We ran DFT-HSE06 on orthorhombic TlAlPAs (space group Pmm2, No. 25) (lattice parameters set to InAlPAs values) and found that its theoretical E_gap is 0.89 eV.
When hexagonal Hf4SnC3 (space group P6_3/mmc, No. 194) is calculated with DFT (LDA) (remark: doubtful: it includes the strain energy of another functional's geometry), the formation energy is -0.96 eV/atom.
We ran r2SCAN+D3(BJ) on rhombohedral Ag2SnCl6 (space group R-3, No. 148) and found that its single-crystal elastic constant C33 is 25.64 GPa, its single-crystal elastic constant C44 is 7.66 GPa, its Poisson's ratio (Hill) is 0.291, its polycrystalline longitudinal sound velocity is 2.779 km s⁻¹, its polycrystalline transverse sound velocity is 1.508 km s⁻¹ and its θ_D^el is 173.6 K.
When orthorhombic Pd5Ga (space group Pmmn, No. 59) is calculated with DFT-PBEsol, the theoretical E_gap is 0.00 eV.